Calculated properties

rev-vdW-DF2 gives GaBAs2 (space group Aem2) a volume of 21.9 A^3/atom.

r2SCAN+D3(BJ) gives AlGa3Te3Se (space group Cm) (+1% biaxial strain in the (001) plane) a volume of 29.4 A^3/atom.